Calculations on orthorhombic ordered Pd5SnTe0.5Se1.5 (space group Amm2, no. 38) with PET-OMat-S (machine-learned potential) (remark: doubtful: it includes the strain energy of another functional's geometry) yield an excess enthalpy over a mechanical mixture of I4/mmm Pd5SnTe2 and I4/mmm Pd5SnSe2 of -2.807 meV per atom.